Simulation summary

cesium hexachlorogermanate (Fm-3m, No. 225), neutral Cs self-interstitial (Cs(i)), 36-atom host supercell, chemical potentials taken from the elemental phases by LDA → E_form 0.65 eV
BiSbTe3, neutral Te vacancy (V(Te)) (next to 1 Bi and 2 Sb) in a sheet, 20-atom host supercell, chemical potentials taken from the elemental phases by revPBE+D3(BJ) (remark: doubtful: it includes the strain energy of another functional's geometry) → E_form 1.60 eV
FeBr3 (R-3), neutral Fe vacancy, 32-atom cell, Br-rich by TPSS (remark: doubtful: it includes the strain energy of another functional's geometry) → E_form 1.99 eV
Sr2H3I (P-3m1, No. 164), neutral Cu at an interstitial site (Cu(i)), 24-atom host supercell, chemical potentials taken from the elemental phases by LDA (remark: doubtful: it includes the strain energy of another functional's geometry) → E_form 2.04 eV
ordered W0.75Mo0.25Se1.5Te0.5 (P-6m2, No. 187), neutral antisite W on the Se sublattice (W(Se)) (site 1 of 3), 36-atom host supercell, chemical potentials taken from the elemental phases by rev-vdW-DF2 → E_form 5.57 eV
Ga3P2As (P-4m2), neutral As vacancy, 24-atom cell, from the pure elements by PBEsol → E_form 2.92 eV
B1 lead sulfide, neutral S vacancy (V(S)), lead-rich, 32 atoms/cell by PBE (remark: doubtful) → E_form 0.94 eV
Ba2TiMoO6 (P4/mmm), neutral O vacancy (next to 1 Mo and 1 Ti), 30-atom cell, from the pure elements by LDA (remark: doubtful: it includes the strain energy of another functional's geometry) → E_form 6.16 eV
ordered WGe0.5Si1.5 (P2/m, No. 10), neutral antisite Ge on the Si sublattice (Ge(Si)) (next to 1 Ge, 4 Si and 5 W), 24-atom host supercell, chemical potentials taken from the elemental phases by revTPSS (remark: doubtful: it includes the strain energy of another functional's geometry) → E_form 0.66 eV
In2CTe (R3m, No. 160), neutral Te vacancy (V(Te)), 28-atom host supercell, chemical potentials taken from the elemental phases by PBE → E_form 0.73 eV
2H delafossite silver aluminate, neutral antisite Al on the Ag sublattice (Al(Ag)), 32-atom host supercell, chemical potentials taken from the elemental phases by PET-OMat-S (machine-learned potential) → E_form -0.93 eV
ordered W0.25Mo0.75S0.25Te1.75 (Pm, No. 6), neutral Mo vacancy (V(Mo)) (site 2 of 3), 48-atom host supercell, chemical potentials taken from the elemental phases by r2SCAN (remark: doubtful: it includes the strain energy of another functional's geometry) → E_form 2.32 eV
TiBeB (P-6m2, No. 187), neutral Be vacancy (V(Be)), 24-atom host supercell, chemical potentials taken from the elemental phases by PBE → E_form 2.48 eV
Ba3TiMoO8 (R3m), neutral Ba vacancy (6-fold site), 26-atom cell, from the pure elements by revPBE (remark: doubtful: it includes the strain energy of another functional's geometry) → E_form 8.66 eV
ordered In0.5Al0.5Sb (P3m1, No. 156), neutral antisite In on the Al sublattice (In(Al)), 36-atom host supercell, chemical potentials taken from the elemental phases by optB88-vdW (remark: doubtful: it includes the strain energy of another functional's geometry) → E_form 0.43 eV
Mg4CdZnO6 (P2/m), neutral Mg vacancy (site 2 of 2), 24-atom cell, from the pure elements by MACE-MPA-0 (machine-learned potential) → E_form 6.37 eV